First-principles data

Within r2SCAN+rVV10, P42/nmc-phase Hf0.5Zr0.5O2 whose cation sites are 9.38% Mn and whose O sites are 4.69% vacant, the vacancies compensating the dopant (fully relaxed Zr15Hf14Mn3O61 supercell, one special quasi-random structure) (remark: the tetragonal cell is distorted, and is tetragonal only on average) is found to have a mean Born effective charge of Mn of 2.56 e, a mean Born effective charge of Hf of 5.24 e, a mean Born effective charge of Zr of 5.31 e and a mean Born effective charge of O of -2.64 e.